First-principles data

[PBEsol] hafnium nitride (HfN) [Fm-3m], random substitution of nitrogen by sulfur, defect-to-lattice-site ratio 12.0:100, corresponding to 24% of the nitrogen positions: typical nearest-neighbor distance d(S–S) = 3.12 Å, typical interatomic distance from sulfur to the closest nitrogen atom = 3.21 Å, typical interatomic distance from sulfur to the closest hafnium atom = 2.43 Å, typical nearest-neighbor distance d(N–N) = 3.18 Å, typical interatomic distance from nitrogen to the closest hafnium atom = 2.19 Å, typical nearest-neighbor distance d(Hf–Hf) = 3.02 Å